compound & symmetry & system & experiment & functional & remark & result \\
\hline
Cd₂Zr₃O₈ & C2/m & uniaxial [001] strain of -2.4% & - & r²SCAN & - & unit-cell parameter a 10.81 Å; unit-cell edge length b 6.493 Å; c-axis length 5.406 Å; crystallographic density Dx 5.703 g cm⁻³; ⟨dNN⟩ 2.095 Å; shortest O nearest-neighbour distance 2.051 Å \\
TlSbF6 & R-3 & - & - & PBEsol & - & electron effective mass 1.02 m0 \\
Ta₃Ru & Pm-3n & - & - & OFR2 & - & density of states within about 0.2 eV of the Fermi energy 0.603 states/eV per atom \\
YGaN2 & P3m1 & on the lattice of YAlN2 & - & PBEsol & - & ⟨dNN⟩ 1.998 Å; average distance from the Ga site to its 4 nearest neighbors 2.019 Å \\
Zr3Nb3Ir2 & Pmm2 & - & - & optB88-vdW & - & density of states within about 0.2 eV of the Fermi energy 0.866 states/eV per atom \\
NbWAl & I4mm & - & - & HSE06 & - & computed bandgap 0.00 eV \\
MgCu₄In & F-43m & - & - & WC & - & formation enthalpy -0.13 eV per atom \\
In₃GaAlP₅ & Cm & - & - & GFN1-xTB (tight binding) & - & bulk modulus 72 GPa \\
TiIrMgAl & F-43m & cell parameters taken from TiIrZnAl & - & evGW@r²SCAN & - & computed lowest direct bandgap 1.778 eV \\
Hf₅ZrAs₈ & I-4 & - & - & r²SCAN+SOC & - & mean atomic volume 19.1 Å3/atom \\
BaMnAs & P4/nmm & - & - & SevenNet-0 (machine-learned potential) & doubtful: it relaxed to a cell whose proportions differ from the given one's by over 8% & formation enthalpy -0.57 eV per atom \\
SrPbZnO2ICl & Cm & - & - & HISS+SOC & - & computed lowest direct bandgap 3.917 eV; hole effective mass (harmonic mean over directions) 0.839 m0 \\
Zn₄Sb₂IBr & I-4 & cell parameters taken from Zn₄As₂IBr & - & r²SCAN & - & static dielectric constant 11.0 \\
Al₄NP₂As & Pmm2 & - & - & r²SCAN+D3(BJ)-ATM & - & computed lowest direct bandgap 1.224 eV \\
FeNiSi2 & P4/mmm & - & - & mBEEF & - & mean atomic volume 10.6 Å3/atom \\
Mg₅S₄Se & R3m & - & - & PBEsol & - & electron effective mass 0.24 m0 \\
Pb₆CdSTe₆ & R3m & under biaxial strain of +1.5% in the (0001) plane & - & r²SCAN & without LO-TO splitting & highest phonon wavenumber at q = 0 (without LO–TO splitting) 184 cm⁻¹ \\
chalcopyrite MgSnAs₂ & I-42d & - & - & PBEsol & - & mean atomic volume 27.6 Å3/atom \\
CdI2-type zirconium ditelluride & - & uniaxial [1-100] strain of +3% & - & r²SCAN+D3(BJ) & - & density of states within about 0.2 eV of the Fermi energy 0.192 states/eV per atom; Fermi velocity averaged over the Fermi surface 3.564 10⁵ m/s; E_strain 5.717 meV atom⁻¹; uniaxial stress (tension positive) 2.006 GPa \\
Mg₄Cu₄As₃P & I4mm & - & - & LDA & doubtful: it includes the strain energy of another functional's geometry & formation enthalpy -0.38 eV per atom \\
SnSb₂Te₄ & R-3m & under uniaxial strain of -1.5% in the [1-100] direction, other dimensions fixed & - & r²SCAN+rVV10 & - & lowest zone-center optical phonon frequency (negative if imaginary) 33.53 cm⁻¹ \\
BaSnS3 & R-3c & - & - & SevenNet-0 (machine-learned potential) & - & formation enthalpy -1.05 eV per atom \\
indium germanate & C2/m & at 12 gigapascals & In2Ge2O7 (C2/m) at ambient pressure: band gap = 4.43 eV & r²SCAN & - & computed bandgap 3.18 eV \\
Au2CdGeTe4 & I-42m & on the lattice of Au2CdSiTe4 & - & HSE06 & - & computed bandgap 0.00 eV \\
LiZn₂AlO₄ & I-42m & - & - & MACE-MPA-0 (machine-learned potential) & - & Voigt–Reuss–Hill shear modulus 49.77 GPa; E_VRH 130.4 GPa; elastic stiffness c11 148.0 GPa; elastic stiffness c12 89.90 GPa; elastic stiffness c13 101.6 GPa; elastic stiffness c33 147.1 GPa \\
Ta₃Mo₅ & Im-3m & - & - & PBEsol & - & density of states within about 0.2 eV of the Fermi energy 0.497 states/eV per atom; Voigt–Reuss–Hill shear modulus 101.0 GPa; E_VRH 267.8 GPa; elastic stiffness c11 443.1 GPa; elastic stiffness c12 162.6 GPa; elastic stiffness c44 80.89 GPa \\
Sr₄ZnO₅ & I4/mmm & - & - & rigid-ion Morse (force field) & - & elastic stiffness c44 32.68 GPa; Poisson's ratio (Hill) 0.267; aggregate compressional wave velocity VP 5.133 km/s; polycrystalline transverse sound velocity 2.893 km/s; Debye characteristic temperature from elastic data 382.1 K \\
Rh₃Au & Pm-3m & - & - & LDA & - & density of states within about 0.4 eV of the Fermi energy 1.658 states/eV per atom; highest Γ-point phonon frequency of the simulation cell 222.7 cm⁻¹; max. atomic spin moment ms 0.000 μ_B; mixing energy relative to Au and Rh in the Fm-3m structure 220.5 meV atom⁻¹ \\
TiGe & P-6m2 & - & - & r²SCAN & - & net magnetic moment μ 0.50 Bohr magnetons per atom \\
HfTiIr₆ & Fm-3m & - & - & r²SCAN & - & formation enthalpy -0.79 eV per atom \\
Rh5Ni & P4/mmm & - & - & RPA@r²SCAN & doubtful: it includes the strain energy of another functional's geometry & formation enthalpy 0.01 eV per atom \\
BaPtCu & P-6m2 & cell parameters taken from BaPtZn & - & r²SCAN & - & ⟨dNN⟩ 2.849 Å; average distance from the Cu site to its 3 nearest neighbors 2.552 Å \\